(2×1) Ge(100) with Cl on every dimer atom, one each, after 4.7 nm⁻² of the Cl is displaced by F, removal of one surface atom as GeF(g), surface unit cell of 1.28 nm²; rev-vdW-DF2//r2SCAN+rVV10 (remark: not checked against measurements; an upper bound); energy of removal at the most favourable site found, using surface ligands where any are needed 3.51 eV